Simulation summary

At the r2SCAN+rVV10 level, a freestanding (100)-oriented monoclinic Hf₀.₅Zr₀.₅O₂ (P21/c) thin film with a thickness of 6 cation layers (Hf and Zr in alternate planes, in-plane lattice relaxed, with areas as cut, bare) (remark: not checked against measurements) shows a mean cation–O bond length for 2-coordinate O at the surface of 1.97 Å, an average Bader charge on surface O atoms bonded to 2 cations of -1.21 e, a mean cation–O bond length for 4-coordinate O at the surface of 2.24 Å and an average Bader charge on surface O atoms bonded to 4 cations of -1.38 e.
According to r2SCAN+rVV10, Sr and Ge co-doped wurtzite AlN (12.5% and 12.5% of cation sites, respectively) (stress-free, one quasi-random Al36Sr6Ge6N48 cell) has an average Z*_Born(N) for directions perpendicular to c of -2.62 e and a mean Z*∥(N), parallel to c of -2.70 e.
According to PW6B95-D3(BJ)//ωB97X-D3(BJ), the reactant complex of the gas-phase reaction MoCl5 + cyclo[NHSiH2NHSiH2] → Mo(cyclo[NSiH2NHSiH2])Cl4 + HCl (doublet; second reactant: a molecular model of a silazane ring of two Si; surface modeled: silicon nitride) (remark: not checked against measurements; a structure keeps a stray imaginary mode) has a H_rel (298 K, separated reactants as zero) of -93.2 kJ mol⁻¹.
According to HSE06 (partly with r2SCAN force constants) + T-matrix and Boltzmann transport, B substituting for Ga (B_Ga) in indium gallium zinc oxide (space group R3m) (ordered model, charge +2, B relaxed off the site, no free-carrier scattering, 1e20 defects/cm³, 300 K, relaxation-time approximation) (remark: the same calculation in r2SCAN missed its lab check on dopants that give free carriers; the defect's scattering is probably a little low; the real, disordered material conducts heat much less well) has a phonon frequency at 50% thermal conductivity accumulation of 1.3 THz and a phonon mean free path Λ corresponding to a normalized cumulative thermal conductivity of 50% of 200 nm.
At the r2SCAN-D4/SMD//B3LYP-D4 level, the aqueous cleavage of the Si-N bond of Si(NH2)2(OH)-NHSiH3 (a cluster model of silicon nitride) by water (helped by acetic acid) (3 further explicit waters, etchant at 1 mol/L, associative path) (remark: this method missed its lab check; probably overstates the barrier, as another protonated group would leave first; ωB97M-V's Si-N barriers are far below those from measured etch rates) shows an overall free-energy barrier ΔG‡ (25 °C, largest climb from the reactants or any earlier minimum) of 37.1 kJ mol⁻¹ and a lg(k/s⁻¹) per bond from Eyring theory at 25 °C and c(etchant) = 1 mol/L of 6.3.
According to r2SCAN+rVV10, layered hexagonal Al₀.₆₇Sc₀.₃₃N (layers constrained to be planar) co-doped with 8.33% Be on the cation sublattice and 8.33% O on the anion sublattice (stress-free, one quasi-random Al28Sc16Be4N44O4 cell) has a N effective coordination number of 4.3, an average bond distance of N to its bonded neighbors of 1.983 Å, an O effective coordination number of 3.0 and an average bond distance of O to its bonded neighbors of 1.925 Å.
According to LC-ωPBE-D3(BJ)/SMD//B3LYP-D4 with no outer waters, the aqueous equilibrium [Fe(H2O)6]³⁺ + C4H4O4²⁻ ⇌ [Fe(C4H5O4)(OH)(H2O)4]⁺ + H2O (ligand, in any protonation state: succinate) (remark: the same calculation in ωB97M-V/SMD missed its lab check; the method's mean absolute error on like measurements is 8.8 log units) has a log K for binding at 25 °C of 27.6.
According to r2SCAN on HSE06 geometries, the N–F complex (N_O–Fᵢ) in α-quartz silica (space group P3₂21) (charge -1, spin 1/2, about C1 symmetry, nucleus: O with 2 Si at 1.60 to 1.63 Å, 2.74 Å from the atom with the most spin) has a ¹⁷O quadrupole coupling constant of -5.02 MHz and a Voronoi spin population of the atom of 0.008 electrons.
At the optB88-vdW//rev-vdW-DF2 level, MoOCl₄* → MoCl₄* + O* on Mo(110) already carrying 10.7 × 10¹⁴ NH/cm² (1.12 nm² cell) (remark: the same calculation in rev-vdW-DF2 missed its lab check on clean surfaces' barriers; the layer rearranges into a higher form than its reference, and a lower one may exist) shows an activation energy from the adsorbed reactant of 0.72 eV, a transition-state energy referenced to the vapor-phase reactant of -2.73 eV and a change in transition-state energy from the clean surface, with both energies relative to the gas of 3.14 eV.
At the LAK level, HfPtAl (space group P-62m) (r2SCAN structure) shows a ρ₀λ product along a (constant mean free path approximation) of 25.3 ×10⁻¹⁶ Ω m², a product of bulk resistivity and electron mean free path for current along c, with constant mean free path of 9.09 ×10⁻¹⁶ Ω m² and a ρλ product (constant mean free path, from the direction-averaged conductivity) of 15.9 ×10⁻¹⁶ Ω m².
According to rev-vdW-DF2, the surface reaction AlH(CH₃)₂* + TiI₄* → AlH(CH₃)₂I* + TiI₃* on the Al-terminated γ-TiAl(110) surface (remark: this method puts whole depositions too far uphill; an adsorbed state has a lower form, perhaps behind a barrier; an adsorbate has partly split) has an energy change of the surface reaction, each species adsorbed on its own of -1.43 eV.
At the ωB97X-D3(BJ) level, gaseous GeF(OH)2 (name: fluorodihydroxogermanium) shows a Hirshfeld charge on Ge of 0.52 e, a Hirshfeld charge on F of -0.26 e, a Hirshfeld partial charge of each hydroxide ligand of -0.13 e, a Hirshfeld ρs(Ge) of 0.64, a Hirshfeld ρs(F) of 0.09 and a Hirshfeld spin population per hydroxo ligand of 0.14.
According to r2SCAN, an O atom (bonded to 2 In and 2 Zn; 3.63 Å from the defect) at an O vacancy (charge +2; the missing O was bonded to 1 In, 1 Ga and 2 Zn; nearest metals Zn at 2.1 Å, Zn at 2.2 Å, In at 2.4 Å, Ga at 2.5 Å and In at 3.0 Å) in a-InGaZnO (In:Ga:Zn = 2:1:3) (remark: not checked against measurements; a learned potential made the glass; without the cell's charged background, about 0.2 eV higher per unit of positive charge; with the core hole its sign may differ) has an O 1s binding energy shift in the initial-state approximation, relative to the O mean in the pristine film of -0.25 eV and a change in the atom's initial-state O 1s binding energy on introducing the defect of -0.18 eV.
According to LAK on r2SCAN geometries, an O atom (bonded to 1 In and 2 Ga; 3.40 Å from the defect) at an O vacancy holding two H (charge 0; as two H on metals; the missing O was bonded to 2 In and 1 Ga; nearest metals Ga at 1.9 Å, In at 2.1 Å, In at 2.2 Å, Ga at 3.6 Å and In at 3.7 Å) in In-Ga-O in the amorphous phase (In:Ga at. ratio 1:1) (remark: such values missed their lab check; a learned potential made the glass) has a ¹⁷O quadrupole coupling C_Q (eQV_zz/h) of 5.03 MHz.
At the ωB97M-V//r2SCAN+rVV10 level, the reaction Mo(CO)6 → Mo(CO)5* + CO at a full inhibitor layer of acetic acid (bound by AcOH + OH* → C2H3O2* + H2O; 5.4 per nm²) on a-Al₂O₃ with an OH site density of 7.2 sites/nm² (1.11 nm² cell) (remark: not checked against measurements; a surface atom is drawn up, over an unknown barrier; one patch of a glass that a learned potential made; the reference layer relaxed to a lower form; the slab has a lower form) shows a ΔE, separated reactants → adsorbed products of 0.98 eV and an overall energy change of reaction from isolated reactants to isolated products of 1.17 eV.
According to B3LYP-D4/C-PCM, the third transition state in the aqueous cleavage of the Si-Cl bond of SiCl2(OH)-Cl by water (3 further explicit waters, in pure water, associative path; at this point: Si-Cl breaks) has a Si–Cl distance to the leaving group of 2.521 Å and an absolute value of the imaginary frequency of 82 cm⁻¹.